DFT results

With scalar-relativistic r2SCAN, we obtain for an isolated system of one neutral sodium atom and one neutral selenium atom (lowest electronic state found, classical scattering by the repulsive part of the potential, Na striking Se at rest, by laboratory energy) (remark: not checked against measurements) an elastic stopping cross section at 129 eV of 133 eV Å², an elastic stopping cross section at 387 eV of 236 eV Å², an elastic stopping cross section at 1291 eV of 387 eV Å² and an elastic stopping cross section at 3873 eV of 527 eV Å².
With r2SCAN+rVV10, we obtain for bis(cyclopentadienyl)ruthenium adsorbed on a full inhibitor layer of butanethiol (bound by BuSH → C4H9S* + ½ H2; 5.7 per nm²), less one molecule per cell, on Ru (0001), bare (1.57 nm² cell) (remark: not checked against measurements) an energy change on adsorption of the intact molecule (negative if bound) of -0.58 eV.
With rev-vdW-DF2, we obtain for cleavage of iodine from surface-bound AlI$_{4}$, with AlI$_{3}$ and I both staying adsorbed, on Al$_{3}$Ta(110) terminated by aluminum (remark: this method missed its lab check; a bond is so stretched that an adsorbate may be little more than its pieces) a reaction barrier measured from the adsorbed reactant of 0.03 eV.
With r2SCAN+rVV10, we obtain for the reaction N-Hf(C5H5)(NMe2)2* + NH3 → N-Hf(C5H5)(NH2)(NMe2)* + HNMe2 (co-reactant's ligand exchange; following N-H* + HfCp(NMe2)3 → N-Hf(C5H5)(NMe2)2* + HNMe2; the grafted Hf is bonded to one NH of the surface) on β-Si$_{3}$N$_{4}$(0001) bearing 6.0 NH$_{2}$ groups and 6.0 NH groups per nm² (1.50 nm² cell) a new Hf-N bond length in the product of 2.04 Å.